We ran transition-state theory on optB88-vdW//r2SCAN+rVV10 (no better than guessing on published processes) on the initial uptake of tetrakis(dimethylamido)molybdenum after the inhibitor acetic acid (100 Pa; a full layer wherever it stays) on bare TiN(100) versus amorphous SiO2 with 4.1 OH per nm² (precursor at 10 Pa) (remark: r2SCAN+rVV10 missed its lab check on sticking probabilities; first steps on ideal surfaces, not a film's selectivity; one patch of a glass that a learned potential made; the limits are for a further step that takes 1 s or no time; the slab has a lower form; this approach missed its lab check on selectivity; uptake on SiO2 is rough; uptake on TiN(100) may be too low) and found that its lower limit of log10 of the uptake rate on TiN(100) over that on SiO2 (150 °C) is -36.4 and its upper limit of log10 of the uptake rate on TiN(100) over that on SiO2 (150 °C) is -31.8.